DD-PBE0 on HSE06 geometries gives C on N's site next to P on Si's site in β-Si3N4 in P63/m (charge -1, spin 1/2, on the N site with 3 Si at a mean 1.74 Å, about Cs symmetry, nucleus: N with 2 Si at 1.68 to 1.71 Å and 1 P at 1.82 Å, 1.82 Å from the atom with the most spin, mean of 2 alike) (remark: this charge is never the stable one) an isotropic hyperfine parameter A_iso of ¹⁴N of 97.9 MHz, a nitrogen-14 anisotropic hyperfine parameter (A∥ − a)/2 of 5.98 MHz, an e²Qq/h (¹⁴N) of -2.49 MHz and an integrated spin magnetization in the atom's Voronoi volume of 0.159 electrons.
r²SCAN on HSE06 geometries predicts that a nitrogen vacancy in w-aluminium nitride (charge -2, spin 1/2, about Cs symmetry, nucleus: N with 4 Al at 1.86 to 1.95 Å, 3.51 Å from the atom with the most spin, mean of 2 alike) (remark: in a test radical the isotropic part was over 25% off the all-electron value) has an isotropic hyperfine parameter A_iso of ¹⁴N of 28.9 MHz and a nitrogen-14 anisotropic hyperfine parameter (A∥ − a)/2 of 2.44 MHz.